Computed values

Within r²SCAN+SOC, AlAs<sub>2</sub>BaCu (I-4m2, #119) is found to have a D(E) averaged from about 0.2 eV below to about 0.2 eV above E<sub>F</sub> of 0.039 states/eV per atom.
Within rVV10, phosphorus trichloride (P6<sub>3</sub>, #173) is found to have a wavenumber of the lowest-lying optical phonon at the Brillouin zone centre (negative if imaginary) of 51.40 1/cm.
Within DFT (PBEsol), dinickel silicide (Fm-3m, #225) is found to have a theoretical band-gap energy of 0.0 eV. In experiments on Ni2Si (Pnma), the band gap is 0 eV (metallic, no gap).
Within PET-OMAD-S (machine-learned potential), Au2Ag2SnSb (R3m) is found to have a VRH shear modulus G of 6.96 GPa, a polycrystalline Young's modulus (Hill) of 20.31 GPa, an elastic modulus C<sub>11</sub> of 83.18 GPa, an elastic modulus C<sub>12</sub> of 77.76 GPa, an elastic modulus C<sub>13</sub> of 74.69 GPa and an elastic modulus C<sub>33</sub> of 136.4 GPa.
Cl<sub>6</sub>Na<sub>2</sub>PbSr (R3, #146) ([11-20]–[1-100] shear strain: +3.38%) was studied in DFT (PBEsol), where its wavenumber of the lowest-lying optical phonon at the Brillouin zone centre (negative if imaginary) equals 60.33 1/cm, its average high-frequency dielectric constant equals 3.063 and its n<sub>avg</sub> (long-wavelength limit, mean over directions) equals 1.750.
Within SevenNet-0 (machine-learned potential), Ag<sub>5</sub>SbY (P4/mmm, #123) (remark: doubtful: it relaxed to a cell whose proportions differ from the given one's by over 8%) is found to have a bulk elastic modulus of 66 GPa.
AgCu (Pm-3m) was studied in DFT (PBEsol), where its atomic volume equals 14 Å^3/atom.
GaIn<sub>3</sub>N<sub>7</sub>Sc<sub>3</sub> (R3m, #160) (under biaxial strain of -0.5% in the (0001) plane) was studied in DFT (r2SCAN), where its energy relative to the unstrained structure equals 0.855 meV per atom and its average in-plane stress (tensile positive) equals -2.386 GPa.
CHfNi (P-62m, #189) was studied in hybrid DFT (HSE06) (remark: doubtful: the average over energy may be far from the value at the Fermi level itself, and can even change the other way), where its D(E) averaged from about 0.2 eV below to about 0.2 eV above E<sub>F</sub> equals 0.091 states/eV per atom.
Within HISS, AsIn<sub>2</sub>Sc<sub>4</sub>Te (Cmmm, #65) is found to have a theoretical band-gap energy of 0.0 eV.
Within hybrid DFT (HSE06), CaCuIn<sub>5</sub> (P4/mmm, #123) is found to have a D(E) averaged from about 0.2 eV below to about 0.2 eV above E<sub>F</sub> of 0.381 states/eV per atom.
Ir3Se8 (R-3) was studied in DFT (r2SCAN), where its ρ<sub>calc</sub> equals 9.195 g/cm^3, its average distance from each atom to its closest neighbor equals 2.473 angstrom, its lattice constant a equals 8.529 angstrom, its unit cell dimension c equals 10.39 angstrom and its mean radius of the first coordination shell around the selenium site equals 2.501 angstrom.
Within GFN1-xTB (tight binding), AlGaP<sub>2</sub> (P-4m2, #115) (under biaxial strain of +1% in the (001) plane) is found to have an energy relative to the unstrained structure of 1.405 meV per atom and an average in-plane stress (tensile positive) of 1.007 GPa.
Within DFT (LDA), CuV (Pm-3m, #221) is found to have an atomic volume of 12 Å^3/atom.
Mg2Cd5S7 (R3m) was studied in hybrid DFT (HSE06), where its formation energy per atom equals -1.0 eV atom⁻¹.
Within DFT (r2SCAN), Ti2Ru3Al (P4/mmm) (+1.2% biaxial strain in the (001) plane) is found to have a lattice constant a of 3.084 angstrom, a unit cell dimension c of 8.999 angstrom, a ρ<sub>calc</sub> of 8.264 g/cm^3, an average distance from each atom to its closest neighbor of 2.636 angstrom, a shortest Al–neighbor distance in the first coordination shell of 2.639 angstrom and a longest Al–X distance (X = first-shell neighbor) of 2.639 angstrom.